Calculated properties

With hybrid DFT (HSE06), we obtain for orthorhombic Sc3InAl2N6 (Amm2, no. 38) (ε_[010] = +1.2%, uniaxial) a calculated bandgap energy of 1.81 eV.
With DFT (r2SCAN), we obtain for monoclinic NaBiW2Se8 (C2/m, no. 12) a mean atomic volume of 26.8 Å³/atom.
With MACE-MPA-0 (machine-learned potential), we obtain for rhombohedral CsCoS2 (R3m, no. 160) a single-crystal elastic constant C44 of 28.80 GPa, a polycrystalline Poisson's ratio ν (Hill average) of 0.261, a longitudinal sound velocity vl (polycrystalline) of 4.609 km s⁻¹, a shear sound speed (polycrystalline) of 2.622 km s⁻¹ and a Debye temperature (elastic) of 313.9 K.
With r2SCAN+D3(BJ), we obtain for tetragonal TaIr3 (I4/mmm, no. 139) a calculated bandgap energy of 0.00 eV.